First-principles data

compound & case & functional & remark & decimal logarithm of the barrier-crossing rate constant in s⁻¹ from the initial state at 100 °C & decimal logarithm of the barrier-crossing rate constant in s⁻¹ from the initial state at 200 °C & decimal logarithm of the barrier-crossing rate constant in s⁻¹ from the initial state at 300 °C & decimal logarithm of the barrier-crossing rate constant in s⁻¹ from the initial state at 400 °C \\
\hline
α-cristobalite SiO2(101) with 4.9 single silanols per nm² & reaction O-SiHCl2* + OH → O-SiCl2* + H2O (hydrogen abstraction by a radical; following O-H* + SiHCl3 → O-SiHCl2* + HCl; the grafted Si is bonded to one O of the surface), 1.63 nm² cell & transition-state theory on HSE06-D3(BJ)//r²SCAN+rVV10 & not checked against measurements; a higher saddle may lie on the way; depends by tenths of an eV on whether the radical is hydrogen-bonded; depends on whether the radical takes a hydrogen bond; the saddle covers only a later part of the step & -5.2 & -1.6 & 0.7 & 2.3 \\